Simulation summary

According to r2SCAN+rVV10//rev-vdW-DF2, the reaction Zn(C2H5)* → Zn* + C2H5* on Ru(0001) (remark: this method puts whole depositions too far uphill) has a reaction energy with each species adsorbed separately of -0.46 eV.

According to r2SCAN, F-43m GaAs with [Si_As] = 1.4×10²¹ cm⁻³ (6.25% of As sites) (periodic array of neutral dopants, at the undoped r2SCAN lattice, no spin-orbit coupling) (remark: the same calculation in HSE06 missed its lab check) has a Burstein–Moss shift ΔEBM (undoped host, rigid bands, same hole concentration) of 0.641 eV, an optical hole mass with EF shifted rigidly in the undoped host bands to give the same hole count of 0.435 m₀ and an unscreened plasma energy of the undoped host in the rigid-band approximation at the same hole concentration of 2.09 eV.

According to LAK on r2SCAN geometries, an In atom (bonded to 6 O; 3.57 Å from the defect) at an O vacancy holding two H (charge 0; as two H on metals; the missing O was bonded to 3 In and 1 Ga; nearest metals Ga at 1.9 Å, In at 2.3 Å, In at 2.4 Å, In at 2.8 Å and In at 3.6 Å) in InGaZnO4 (amorphous, low density, 5.53 g/cm³) (remark: such values missed their lab check, which had only other elements; a learned potential made the glass; includes a lasting rearrangement of the glass) has a C_Q (e²qQ/h) of ¹¹⁵In of 96 MHz.

According to r2SCAN+rVV10, the band of the O-H stretch of OH bonded to Si (one mode per cell) at the reacting site after the step O-HfCl3* + N2H4 → O-HfCl2(NHNH2)* + HCl (earlier: HfCl4 binds at O-H and loses Cl as HCl) on α-cristobalite SiO2(101) surface with 4.9 single silanol groups per nm² (1.6 nm² cell) (remark: not checked against measurements; the product may have lower forms) has an out-of-plane IR intensity per cell of 6.7 km/mol.

According to dielectric-dependent range-separated hybrid r2SCAN, silver atom replacing selenium in a free-standing 2H-MoSe2 monolayer (remark: such values missed their lab check) has an E(+1/0) - E_VBM of 0.89 eV, an E_CBM - E(+1/0) of 1.54 eV, a charge-state transition energy E(+1/0) on the absolute vacuum scale of -5.09 eV, an E(0/-1) - E_VBM of 1.74 eV, an E_CBM - E(0/-1) of 0.69 eV and a charge-state transition energy E(0/-1) on the absolute vacuum scale of -4.24 eV.

According to transition-state theory on rev-vdW-DF2//r2SCAN+rVV10, the reaction Hf(NMe2)4 → C8H23HfN4* + H* (by C-H scission; Hf(NMe2)4 = tetrakis(dimethylamido)hafnium) at a full inhibitor layer of 3-hexyne (bound by hexyne → C6H9* + ½ H2; 3.0 per nm²) on clean platinum (111) surface (1.67 nm² cell, gas at 10 Pa) (remark: not checked against measurements; a product has no bond to the surface, and might desorb; assumes that the H is carried off; with estimated vibrations) has a base-10 logarithm of the per-site net rate in s⁻¹ at 150 °C, assuming no competing reactions of -15.2, a base-10 logarithm of the per-site net rate in s⁻¹ at 250 °C, assuming no competing reactions of -13.5 and a base-10 logarithm of the per-site net rate in s⁻¹ at 350 °C, assuming no competing reactions of -12.3.

At the rev-vdW-DF2 level, the band of the antisymmetric deformation of CH3 bonded to C (mixed with the scissor of CH2 bonded to C and N; 7 modes per cell) at the reacting site after the step Si-H* + Hf(NEtMe)4 → Si-Hf(NEtMe)3* + HNEtMe on Si(111):H with one H on every atop site (1.2 nm² cell) (remark: the product may have lower forms) shows an intensity-weighted harmonic frequency ΣI_iω_i/ΣI_i of 1430 1/cm.

At the DD-r2SCAN level, a Mg atom occupying a Hf lattice site adjacent to a vacancy on the O sublattice in m-HfO2 (in its lowest form at each charge) (remark: not checked against measurements) shows a lowest principal elastic dipole moment at charge 0 (positive sign: defect expands the lattice) of -6.7 eV, a median of the three elastic dipole tensor eigenvalues for the defect with charge 0 (positive when the crystal tends to expand) of -2.6 eV and a highest principal component of the elastic dipole tensor, P_max (charge state 0, positive for expansion of the host) of 1.6 eV.

At the B3LYP-D4/C-PCM level, the fifth transition state in the aqueous oxidation of the Ge-Si bond of GeH(OH)2-SiH3 (a cluster model of SiGe) by H2O2 (3 further explicit waters, etchant at 1 mol/L, multistep oxidation; at this point: Ge-O forms, O-O breaks and 3 H transfers) shows a germanium–silicon separation along the bond to the leaving group of 4.527 angstrom, an imaginary frequency magnitude of 496 1/cm, an interatomic distance r(Ge-O) for the developing bond of 2.505 angstrom and an entering group–reaction centre–leaving group angle of 60 deg.

According to HSE06-D3(BJ)//r2SCAN+rVV10, the reaction Al* + 3 F* + 3 C2H6(g) → Al vacancy + Al(C2H5)3(g) + 3 HF(g) at a top Al atom (originally bonded to 2 O and 2 F) on am-Al2O3 with 7.2 F per nm² of surface (1.11 nm² cell) (remark: r2SCAN+rVV10 missed its lab check on which materials etch; one patch of a glass that a learned potential made; the surface is metastable, as it has a lower form) has a ΔE_rxn per atom removed (overall reaction) of 9.08 eV.

At the LAK on r2SCAN geometries level, an O atom (bonded to 1 In, 1 Ga and 2 Zn; 3.76 Å from the defect) at interstitial H (charge +1; as a hydroxyl; nearest metals In at 2.6 Å, In at 2.8 Å, In at 2.9 Å, In at 3.0 Å and Ga at 3.1 Å) in amorphous phase of In-Ga-Zn-O with 2:2:1 cation stoichiometry (remark: such values missed their lab check; a learned potential made the glass) shows a ¹⁷O quadrupolar coupling constant C_Q of 2.16 MHz.

According to r2SCAN, a Ga atom (bonded to 4 O; 2.95 Å from the defect) at an O vacancy holding two H (charge 0; as two H on metals; the missing O was bonded to 2 Ga and 1 Zn; nearest metals Ga at 1.7 Å, Zn at 1.9 Å, Ga at 2.9 Å, Zn at 3.4 Å and Zn at 3.6 Å) in amorphous GaZnO_x (Ga/Zn = 1/5) (remark: such values missed their lab check; a learned potential made the glass; includes a lasting rearrangement of the glass; the sign means little, as η is near 1) has a ⁷¹Ga quadrupole coupling C_Q (eQV_zz/h) of 14.9 MHz and a quadrupole asymmetry parameter η of 1.

At the r2SCAN+rVV10 level, one Nb atom on free-standing graphene with a six-atom hole (one ring) whose 6 rim atoms are replaced by N (remark: not checked against measurements; the atom falls into the opening, which then holds it; leaving the opening costs more) shows an activation energy for penetration of the sheet from the site where it lands of 0.00 eV.

According to r2SCAN+rVV10//rev-vdW-DF2, Si-terminated PtSi(011) slab (axes b < a < c) carrying adsorbed SiF3I (remark: the same calculation in rev-vdW-DF2 missed its lab check) has an adsorption energy ΔE_ads (exothermic negative) of -0.40 eV and a ΔE_form (ref. HF(g), SiH4(g), HI(g), H2(g)) of -5.14 eV.

At the HSE06 level, a Sn atom occupying a Te lattice site in paratellurite (TeO2) (remark: a further charge may be stable) shows a highest stable charge q of 0.00 e and a q_min (lowest stable charge state) of -2 e.

At the DD-r2SCAN level, F on O's site next to interstitial H in wurtzite BeO [P63mc] (in its lowest form at each charge) (remark: the pair may not be bound; not checked against measurements) shows a relaxation volume at charge +2, Fermi level at the top of the valence band of 7.1 Å^3, a relaxation volume for q = +2, EF at the CBM of 23.4 Å^3, a formation energy shift per percent of tensile biaxial (001) strain, q = +2, at EF = EV of -41 meV/%, a dE_f/dε for uniaxial stress ∥ [100] (ε > 0 in tension, q = +2, EF = E_VBM, min. over orientations) of -29 meV/% and a max ∂E_form/∂ε for [100] uniaxial stress, tension positive, maximum taken over orientations, charge state q = +2, εF = VBM of -9 meV/%.

At the transition-state theory on rev-vdW-DF2//r2SCAN+rVV10 (no better than guessing on published processes) level, the initial uptake of tetrakis(dimethylamido)hafnium after the inhibitor acetylacetone (enol) (100 Pa; a full layer wherever it stays) on bare W(110) surface relative to amorphous HfO2 with 6.7 OH nm⁻² (precursor at 10 Pa) (remark: this method missed its lab check on sticking probabilities; first steps on ideal surfaces, not a film's selectivity; one patch of a glass that a learned potential made; the limits are for a further step that takes 1 s or no time; this approach missed its lab check on selectivity; uptake on HfO2 may be too low; uptake on W(110) may be too high) shows a lower limit of log10 of the uptake-rate ratio W(110)/HfO2 at 150 °C of -6.1, a lower limit of log10 of the uptake-rate ratio W(110)/HfO2 at 250 °C of -5.0, an orders of magnitude by which uptake on W(110) is faster than on HfO2 at 150 °C, upper limit of 0.0 and an orders of magnitude by which uptake on W(110) is faster than on HfO2 at 250 °C, upper limit of 2.7.

At the harmonic transition-state theory on RPBE//rev-vdW-DF2 level, CH2CHCHCH(a) → CHCHCHCH(a) + H(a) on the Si-terminated (111) face of TiSi2, Strukturbericht C54 (remark: the surface itself rearranges) shows a log10 of the forward rate coefficient in s⁻¹ at 200 °C of 2.4, a log10 of the forward rate coefficient in s⁻¹ at 300 °C of 4.3, a log10 of the forward rate coefficient in s⁻¹ at 400 °C of 5.6 and a log10 of the backward rate constant in site⁻¹ s⁻¹ at 300 °C and unit coverages of 5.5.

At the harmonic transition-state theory on RPBE//rev-vdW-DF2 level, the splitting of adsorbed CH3CH into adsorbed CH2CH and one hydrogen adatom on the nitrogen-terminated (10-11) plane of epsilon-phase TaN (remark: the barrier may be too low, as DFT didn't follow the whole path) shows a log10 of the forward rate coefficient in s⁻¹ at 200 °C of 5.8, a log10 of the forward rate coefficient in s⁻¹ at 300 °C of 7.0, a log10 of the forward rate coefficient in s⁻¹ at 400 °C of 7.8 and a log10 of the backward rate constant in site⁻¹ s⁻¹ at 300 °C and unit coverages of 3.3.

At the CCSD(T)//ωB97X-D3(BJ) level, the gas-phase ion-pair formation e⁻ + InMe(AsH3) → In(AsH3)⁺ + CH3⁻ + e⁻ (remark: not checked against measurements) shows a thermodynamic threshold energy at 0 K of 7.47 eV.

According to DLPNO-CCSD(T)/CBS//B3LYP-D4 plus ωB97M-V/SMD solvation, the aqueous cleavage of the Si-Si bond of Si(SiH3)(CH3)(OH)-SiH3 (a cluster model of silicon with carbon) by HF2⁻ (3 further explicit waters, etchant at 1 mol/L, associative path) (remark: this method missed its lab check) has a G(reactant complex) − G(separated reactants) at 25 °C of 19.5 kJ mol⁻¹, a ΔG‡(TS1) vs. separated reactants (Si–F formation, 25 °C) of 67.7 kJ mol⁻¹, a ΔG for forming the first intermediate, an adduct, from the separate reactants at 25 °C of 55.7 kJ mol⁻¹, a Gibbs energy change from the separated reactants to transition state 2 (Si–Si bond scission) at 25 °C of 73.8 kJ mol⁻¹, a G_rel of intermediate 2 after bond scission and attachment of a new group to the center (25 °C, reference: separated reactants) of 54.4 kJ mol⁻¹ and a ΔG(separated reactants → TS3) at 25 °C with 3 H transfers in TS3 of 58.6 kJ mol⁻¹.

At the ωB97M-V//r2SCAN+rVV10 level, the reaction O-Hf(NEtMe)3* + H2O → O-Hf(NEtMe)2(OH)* + HNEtMe (co-reactant's ligand exchange; following O-H* + Hf(NEtMe)4 → O-Hf(NEtMe)3* + HNEtMe; the grafted Hf is bonded to two O of the surface) on m-ZrO2(-111) surface hydroxylated with 4.5 bridge-bonded OH per nm² (1.33 nm² cell) (remark: r2SCAN+rVV10 missed its lab check on barriers; a higher saddle may lie on the way; the barrier may be largely the molecule's release from another site) shows an activation energy from the adsorbed state of 1.24 eV, an apparent activation energy (TS relative to the separated reactants) of -0.07 eV and a reverse reaction barrier relative to the adsorbed product state of 0.77 eV.

According to PBEsol, the band of the wag of NH2 bonded to Al (one mode per cell) at the reacting site after the step N-H* + Hf(NMe2)4 → N-Hf(NMe2)3* + HNMe2 on AlN(10-10) fully covered with Al–NH2 and N–H groups (one adsorbate per top-layer Al or N) (0.9 nm² cell) (remark: the product may have lower forms; less sure, as it couples to atoms that were held) has a ν̃_harm of 651 1/cm.

According to LDA, Pca2₁ Hf0.5Zr0.5O2 with 3.12% Mg on cation sites, compensated by vacancies on 1.56% of O sites ((001) film at -3% biaxial strain, one quasi-random Zr16Hf15MgO63 cell, lowest unconstrained path found for polarization reversal in 32 formula units) (remark: not checked against measurements; the path passes a structure below both polar states) has a polarization switching barrier of 27.6 meV per formula unit.

According to HSE06 on r2SCAN geometries, an O atom (bonded to 2 In and 2 Ga; to 2 In and 1 Ga without the defect; 2.93 Å from the defect) at an O vacancy holding one H (charge -1; as H on metal; the missing O was bonded to 2 In and 2 Ga; nearest metals Ga at 1.9 Å, Ga at 2.4 Å, In at 2.5 Å, In at 2.6 Å and In at 2.7 Å) in amorphous In-Ga oxide (In:Ga = 1:2) (remark: such values missed their lab check; a learned potential made the glass; metals trap two of the electrons, and in HSE06 such forms are almost never as stable as charge +1) has a ¹⁷O quadrupolar coupling constant C_Q of 3.29 MHz.

At the PBE0-D3(BJ) level, the gas-phase reaction CH3NC(CH3)NCH2 → CH3NCCH2 + CH2NH (remark: not checked against measurements) shows a ΔHr(T = 298 K) of 135.2 kJ mol⁻¹ and a ΔS_rxn (298 K, 1 bar) of 162 J/(mol K).

At the scalar-relativistic Hartree-Fock level, a two-atom system of uncharged Cr and Rh in free space (lowest electronic state found, relative to the separate atoms) (remark: not checked against measurements) shows an interaction energy at a separation of 0.6 Å of 991.2 eV, an interaction energy at a separation of 0.7 Å of 541.5 eV, an interaction energy at a separation of 0.8 Å of 306.9 eV, an interaction energy at a separation of 0.9 Å of 181.7 eV, an interaction energy at a separation of 1 Å of 110.8 eV and an interaction energy at a separation of 1.1 Å of 68.47 eV.

According to r2SCAN+rVV10, Pca2₁ Hf0.5Zr0.5O2 with 6.25% Gd on cation sites, compensated by vacancies on 1.56% of O sites ((111) film at -3% biaxial strain, one quasi-random Hf15Zr15Gd2O63 cell, single domain, axis 1 the long one and 3 along the polarization as counted from fluorite) (remark: not checked against measurements) has a stress-form piezoelectric constant (e33) of -2.43 C/m2, a stress-form piezoelectric constant (e31) of -0.69 C/m2, a stress-form piezoelectric constant (e32) of -1.99 C/m2, a stress-form piezoelectric constant (e15) of -0.06 C/m2 and a stress-form piezoelectric constant (e24) of 0.84 C/m2.

At the B2GP-PLYP-D3(BJ)//ωB97X-D3(BJ) level, gaseous CuCp(thf) (name: (cyclopentadienyl)(tetrahydrofuran)copper) (remark: not checked against measurements) shows a first vertical ionization energy of 6.95 eV.

At the vdW-DF-cx level, the C11b MoSi2(110) / one sheet of h-BN / C11b MoSi2(110) junction (listed from the bottom up, matched at 1:3:1 surface cells, strained by up to 2.2%, close-packed rows parallel, taking the sheet's zigzag rows) (remark: the same calculation in r2SCAN missed its lab check; an idealized interface) shows a work of adhesion (between the h-BN and the upper MoSi2) of 0.94 J/m².

At the r2SCAN+rVV10 on rescaled r2SCAN geometries level, interstitial F in Ni3Si [Pm-3m] (under 1 bar of F2, if no compound forms) (remark: not checked against measurements) shows a base-10 logarithm of the solid solubility of fluorine at 100 °C in atoms per matrix atom of -27.8, a base-10 logarithm of the solid solubility of fluorine at 400 °C in atoms per matrix atom of -17.3 and a base-10 logarithm of the solid solubility of fluorine at 800 °C in atoms per matrix atom of -12.4.

According to DD-r2SCAN, interstitial Ru in 4H-SiC [P63mc] (in its lowest form at each charge) (remark: not checked against measurements) has an E(+1/-1) - E_VBM of 2.34 eV, a pressure coefficient of the energy separation from the VBM up to the (+1/-1) level of 16 meV/GPa and a d[EC − ε(+1/-1)]/dP of -13 meV/GPa.